Simulation summary

Calculations on K2NaSbS3 (Cc) with HSE06 yield a calculated band gap of 3.31 eV.
With r²SCAN, we obtain for LaCrSe3 (Pnma) a spin polarisation of a current along its best direction of 0.0 %, a largest altermagnetic splitting of 0.00 eV, a mean altermagnetic splitting of 0.000 eV and a lead of the best altermagnetic order over the best other of -8.2 meV per magnetic atom.
With PBE, we obtain for TiMn (Pm-3m) a net moment of 0.35 μB per atom.
With PBE, we obtain for Tm<sub>2</sub>NiGe<sub>6</sub> (Amm2) an energy of formation of -0.49 eV per atom.
Calculations on KCuTe (P4/nmm) with r2SCAN+rVV10 yield a net moment of 0.00 μB per atom.
With r²SCAN, we obtain for CoNi2Sn4 (C2/m) a volume of 17.6 Å³ per atom.
Calculations on Cs<sub>3</sub>MnS<sub>4</sub> (P-42<sub>1</sub>c) with PBE yield a density of 3.30 g/cm³, an energy above competing phases of 19 meV/atom and a cohesive energy of 3.23 eV/atom.
Calculations on Li<sub>3</sub>NbO<sub>4</sub> (P2<sub>1</sub>/m) with r²SCAN yield a calculated band gap of 5.81 eV.
Calculations on TlScSe<sub>2</sub> (R-3m) (element: Tl) with PBEsol, harmonic yield a root-mean-square displacement of Tl along one axis at 298 K by PBEsol of 0.148 Å.
With r2SCAN+rVV10, we obtain for CoPdBr<sub>5</sub> (C2/c) an energy of formation of -0.38 eV per atom.
Calculations on CaIr2Be2 (P4/nmm) with r²SCAN yield an energy of formation of -0.42 eV per atom.
With r2SCAN+U, we obtain for MgFeF<sub>6</sub> (P-1) a calculated band gap of 0.75 eV.